Calculated properties

BaSr2CrF8 (space group P-1) by HISS -> calculated bandgap 5.8 eV
V2W5 (space group C2/m, No. 12), (001) face, 20.6 Å thick layer by HSE06 -> calculated bandgap 0.0 eV
Hf3Pd2NiGaAl2, (010)-cut slab, ~12 Å slab cut parallel to {10-10} of the hexagonal parent structure, with Pt occupying the outermost Pd sites by r2SCAN -> calculated bandgap 0.0 eV
WPd4 (space group I4/m, No. 87), (001) face, 5.7 Å thick layer by LDA -> calculated bandgap 0.0 eV
Mg2ZrO4 (space group C2/m) by AM05 -> calculated bandgap 3.9 eV
CoNi2Cu2 (space group P-3m1), (10-10) surface, 8.6 Å film by vdW-DF-cx -> calculated bandgap 0.0 eV
SrAu2SiTe3Se (space group P1, No. 1) by HSE06 -> calculated bandgap 1.7 eV
KFeCl4 (space group P21/c), (001) surface, 9.7 Å film by HSEsol -> calculated bandgap 3.5 eV